When a Zn atom (neighbours O at 1.94, 2.01 and 2.04 Å; H at 1.66 Å; nearest metal Zn at 2.73 Å; 1.66 Å from the defect) at an O vacancy holding two H (charge 0; as two H on metals; the missing O was bonded to 4 Zn; nearest metals Zn at 1.9 Å, Zn at 1.9 Å, Zn at 2.3 Å, Zn at 2.4 Å and Zn at 3.1 Å) in a-In-Zn-O (cation ratio In:Zn = 1:5) is calculated with LAK ΔSCF on r²SCAN geometries (remark: not checked against measurements; a learned potential made the glass), the core-level Zn 2p binding-energy shift (relative to its element's mean in the defect-free film) is 0.44 eV.
We ran LAK on r²SCAN geometries on an In atom (bonded to 6 O; 3.04 Å from the defect) at interstitial H (charge -1; as a hydroxyl; nearest metals Ga at 2.3 Å, In at 2.7 Å, Zn at 2.7 Å, In at 2.9 Å and In at 3.0 Å) in amorphous oxide with a metal composition of In:Ga:Zn = 2:1:3 (remark: such values missed their lab check, which had only other elements; a learned potential made the glass; the structure isn't a minimum in HSE06; it may ionize in a larger cell; metals trap two of the electrons, and in HSE06 such forms are almost never as stable as charge +1) and found that its quadrupole coupling C_Q of ¹¹⁵In is -151 MHz.
When the SiH3-SiH3 silicon cluster model with its Si-Si bond oxidized by HO2⁻ in aqueous solution (4 additional explicit water molecules, 1 M etchant, stepwise oxidation) is calculated with PBE0-D3(BJ)/SMD//B3LYP-D4 (remark: this method missed its lab check), the Gibbs energy barrier at 25 °C (largest rise from the reactants or any minimum reached first) is 51.1 kJ/mol and the log10 of the Eyring rate per bond in s⁻¹ (25 °C, 1 mol/L of etchant) is 3.8.
When a single Co adatom on Cu(100) with Zn in a quarter of its top layer is calculated with transition-state theory on r²SCAN+rVV10 (remark: not checked against measurements; the added element's arrangement is assumed), the rate per path of hopping in the easiest direction (25 °C) is 25 s⁻¹, the rate per path of hopping in the easiest direction (100 °C) is 4300 s⁻¹, the rate per path of hopping in the easiest direction (250 °C) is 1.6e+06 s⁻¹ and the rate per path of hopping in the easiest direction (400 °C) is 4.2e+07 s⁻¹.
When In migration by the vacancy mechanism in HfC (Fm-3m) (on Hf's site, paired with a vacancy of Hf) is calculated with r²SCAN (remark: not checked against measurements; a lower resting form isn't counted; a lower path may be missing; activation energies built on it missed their lab check), the migration barrier (in all three dimensions) is 5.39 eV and the top of the highest hop in which the guest moves (above the lowest guest-vacancy pair) is 3.09 eV.
When Bi_2 cluster adsorbed on a freestanding MoS2 monolayer with a top-side S vacancy concentration of 1/16 (most stable structure located, not reacted with the substrate) is calculated with rev-vdW-DF2 (remark: the same calculation in r2SCAN+rVV10 missed its lab check; the flat form isn't level), the binding energy per atom against free atoms (positive if bound) is 2.24 eV.
When an O atom (bonded to 1 In, 1 Ga and 2 Zn; 3.03 Å from the defect) at an O vacancy (charge +2; the missing O was bonded to 4 In; nearest metals In at 2.3 Å, In at 2.4 Å, In at 2.4 Å, Zn at 2.8 Å and In at 3.3 Å) in amorphous oxide with a metal composition of In:Ga:Zn = 1:1:2 is calculated with HSE06 on r²SCAN geometries (remark: such values missed their lab check; a learned potential made the glass; includes a lasting rearrangement of the glass), the quadrupole coupling C_Q of ¹⁷O is -3.34 MHz.
When a Ga atom (bonded to 4 O; 3.14 Å from the defect) at an O vacancy with one H 2.2 Å away (charge -1; as H on metal; the missing O was bonded to 2 In and 1 Ga; the metals nearest to the vacant site are In at 1.4 Å, In at 1.9 Å, Ga at 2.9 Å, Zn at 3.0 Å and Ga at 3.1 Å) in reduced-density amorphous InGaZnO4 (ρ = 5.53 g cm⁻³) is calculated with HSE06 on r²SCAN geometries (remark: such values missed their lab check; a learned potential made the glass; it may ionize in a larger cell; metals trap two of the electrons, and in HSE06 such forms are almost never as stable as charge +1), the quadrupole coupling C_Q of ⁷¹Ga is -19.9 MHz.
When the reaction WO2Cl2(g) + H2O(g) → W(s) + 3/2 O2(g) + 2 HCl(g) is calculated with ωB97M-V with measured sublimation enthalpies (remark: this method missed its lab check), the reaction enthalpy at 298 K is 7.19 eV.
When the band of the antisymmetric C-H stretch of CH3 bonded to C (6 modes per cell) at the reacting site after the step Ge-H* + Hf(NEtMe)4 → Ge-Hf(NEtMe)3* + HNEtMe on H-terminated Ge(100)-(2×1) (one H per dimer atom) (simulation cell of 1.3 nm²) is calculated with PBEsol (remark: not checked against measurements; the product may have lower forms), the infrared intensity (per cell, field normal to the surface) is 18 km/mol.
When Rh(C2H4)2(acac) adsorbed on Rh(111) precovered with 1.3 acac per nm² (1.57 nm² cell, acac: acetylacetonate) is calculated with rev-vdW-DF2 (remark: this method missed its lab check on clean surfaces), the adsorption energy (negative if bound) is -2.30 eV.
When a platinum dopant on a gallium site (Pt_Ga) in cubic GaP (charge -2, spin 1/2, about Cs symmetry, nucleus: P with 4 Ga at 2.36 to 2.38 Å, 6.03 Å from the atom with the most spin) is calculated with HSE06 (remark: the isotropic part lacks core polarization), the isotropic ³¹P hyperfine coupling a is 40.8 MHz and the axial ³¹P hyperfine coupling b (A∥ = a + 2b) is 4.76 MHz.
When Ge on Si's site next to Pt on Si's site in diamond cubic Si (Fd-3m) (net spin 0 μB at charge 0 and 1 μB at charge -1) is calculated with HSE06 (remark: the spin is unsure; the pair isn't bound at some charges; the carrier changes its orbital on the way; such barriers missed their lab check, and real ones can be far lower), the Marcus capture barrier (electron capture at charge 0) is 0.01 eV.
We ran HSE06 on interstitial H near the interface of HfO2 on GaN(0001) (4.6 Å into the amorphous HfO2 from interface 2, the N face, (000-1), of GaN against HfO2, bonded to 1 O at charge +1, bonded to 3 Hf at charge -1) (remark: one site in one model; one charge is only metastable; the H stays a proton, with its electrons on the stack's own atoms; this method missed its lab check) and found that its transition level above valence band of GaN (+1/0) is 3.99 eV, its transition level below conduction band of GaN (+1/0) is -0.78 eV, its transition level above valence band of amorphous HfO2 (+1/0) is 4.90 eV and its transition level below conduction band of amorphous HfO2 (+1/0) is 0.65 eV.
When an O atom (bonded to 1 In and 3 Ga; 3.07 Å from the defect) at an O vacancy holding one H (charge +1; as H on metal; the missing O was bonded to 1 In, 1 Ga and 1 Zn; nearest metals Ga at 1.9 Å, In at 2.1 Å, Zn at 2.2 Å, Ga at 3.5 Å and Zn at 3.6 Å) in amorphous oxide with a metal composition of In:Ga:Zn = 1:4:1 is calculated with LAK on r²SCAN geometries (remark: such values missed their lab check; a learned potential made the glass), the quadrupole coupling C_Q of ¹⁷O is 2.69 MHz.
We ran r²SCAN on Sn-doped polar orthorhombic ZrO2 (Pca2₁) with Sn on 6.25% of cation sites (biaxially strained (0%) (001) film, single Zr30Sn2O64 SQS, coherent polarization reversal by exchange of the polar and nonpolar spacer layers) (remark: the same calculation in r2SCAN+rVV10 missed its lab check; real films switch at far lower fields) and found that its intrinsic coercive field from the path's steepest slope (forward) is 9.4 MV/cm and its intrinsic coercive field from the path's steepest slope (backward) is 9.4 MV/cm.
We ran DD-PBE0 on HSE06 geometries on Ti on Hf's site next to interstitial H in HfZrO4 (Pc) (polar orthorhombic phase, Hf and Zr in alternate (001) planes, charge -3, spin 1, about C1 symmetry, nucleus: Hf with 7 O at 2.06 to 2.23 Å, 3.47 Å from the atom with the most spin) (remark: hardly checked against measurements for such a metal; the isotropic part lacks core polarization) and found that its isotropic ¹⁷⁷Hf hyperfine coupling a is 5.23 MHz and its axial ¹⁷⁷Hf hyperfine coupling b (A∥ = a + 2b) is -0.15 MHz.
We ran DD-r²SCAN on a magnesium–zirconium defect pair (Mg_Al–Zr_Al) in α-Al2O3 (No. 167) (lowest formation energy configuration for each q) (remark: not checked against measurements) and found that its relaxation volume (charge +1, Fermi level at the valence band top) is 15.6 Å³ and its relaxation volume (charge +1, Fermi level at the conduction band bottom) is 23.6 Å³.
When the gas-phase ligand exchange WO2Cl2 + SiF4 → WO2ClF + SiClF3 is calculated with transition-state theory with Eckart tunneling on ωB97M-V//ωB97X-D3(BJ) (remark: not checked against measurements), the log10 of the reaction probability per collision (100 °C, high-pressure limit) is -19.2, the log10 of the reaction probability per collision (200 °C, high-pressure limit) is -16.2, the log10 of the reaction probability per collision (300 °C, high-pressure limit) is -14.3 and the log10 of the reaction probability per collision (400 °C, high-pressure limit) is -12.9.
We ran r²SCAN+rVV10 on one HF molecule in regular-density glassy SiO2 (structure created by bond switching) (lowest-energy interstitial site of one cell, centre 2.49 Å from the nearest pristine host atom, shortest contact with the host H···O 1.62 Å, static configuration) (remark: the glass is a bond-switching model) and found that its harmonic wavenumber of the guest with the glass held still (highest mode) is 3430 cm-1, its harmonic wavenumber of the guest with the glass held still (2nd highest mode) is 810 cm-1, its harmonic wavenumber of the guest with the glass held still (3rd highest mode) is 660 cm-1, its harmonic wavenumber of the guest with the glass held still (4th highest mode) is 230 cm-1, its harmonic wavenumber of the guest with the glass held still (5th highest mode) is 90 cm-1 and its harmonic wavenumber of the guest with the glass held still (6th highest mode) is 70 cm-1.
When the short-circuited TiN(111)/Pca2_1-Hf0.5Zr0.5O2(001)/TiN(111) heterostructure with each electrode terminated by its N plane (8 cation planes thick, ordered alloy, rock-salt TiN strained to fit the film, abrupt single-domain model, polarization counted from cubic fluorite, with 1/2 O added for each outermost cation at its top interface, polarized toward the top interface, planes counted from the interface that the polarization points away from) is calculated with r²SCAN+rVV10 (remark: not checked against measurements; an electrode reconstructed), the out-of-plane polar cation-anion offset in cation plane 8 is 0.40 Å.
We ran rev-vdW-DF2 on the band of the rock of CH2 bonded to C and three Mo (one mode per cell) at the reacting site before the step Et* → CH2=CH2* + H* (earlier: Et is adsorbed alone) on pristine Mo(110) slab (simulation cell of 1.1 nm²) (remark: not checked against measurements) and found that its infrared intensity (per cell, field normal to the surface) is 0.0 km/mol.
When the reaction H2O(g) + CH3* → OH* + CH4(g) (exchange with a surface group; the molecule's H atom bonds to the surface group's C atom, and the rest of the molecule stays on the surface) at a surface Ga atom on H/GaN(0001), with the reaction site excluded from the H coverage (H adatoms at 0.75 per surface atom, one of them on an adjacent Ga, 1.05 nm² cell) is calculated with r²SCAN+rVV10, the H-C distance at the transition state (a bond that the reaction forms) is 1.33 Å, the O-H distance at the transition state (a bond that the reaction breaks) is 1.33 Å, the Ga-C distance at the transition state (a bond that the reaction breaks) is 2.19 Å and the lower bound on the transition state's imaginary frequency is 1068 cm-1.
We ran PBE0-D3(BJ) on r²SCAN+rVV10 geometries on the reaction Zn-O + NH3 → Zn-NH2 + H-O of one molecule with one Zn-O bond in a-ZnSnO3 (one typical scissile bond of 2.1 Å, first coordination shell of the attacked Zn: 6 O, of the leaving O: 3 Zn, 1 Sn at 89°, 107° and 148° from the bond) (remark: barely checked against measurements; a learned potential made the glass; other bonds change too; probably about 0.2 eV too low, to judge by coupled cluster on molecules; the search is unsure in glasses with a metal; the energy may include a settling of the glass) and found that its transition-state energy (relative to the free gas and the empty glass) is 1.58 eV.